Within GGA-PBE, ordered Mg0.375Zn0.625Se (Pm, no. 6) is found to have an electron effective mass of 0.13 m0.
GeScInSe4 (I-4m2, no. 119) (+3% equibiaxial strain in (001)) was studied in GGA-PBEsol, where its volume per atom equals 25 Å³/atom.
Within GGA-PBE, ordered Sn0.2Si0.3Ge0.5 (R3m, no. 160) (-1.5% strain applied along the [0001] axis) is found to have a strain-induced change in total energy of 2.175 meV atom⁻¹ and a σ_uniaxial (tensile > 0) of -1.784 GPa.
Within GGA-PBEsol, BiNaK2F6 (P4/mmm, no. 123) (at 1.5 GPa) is found to have a theoretical smallest valence-to-conduction band gap at the same k-point of 3.195 eV.